At the HSE06 level, pyrite-type OsS2 in Pa-3 shows a computed direct gap Eg^dir of 1.48 eV and a calculated density of 9.60 g/cc. In experiments on it, the density is 9.47 g/cm³ (cubic).
According to r2SCAN, Pt₂Li₂B in No. 55 (NM calculation) has a cell volume per atom of 13.5 Å3/atom.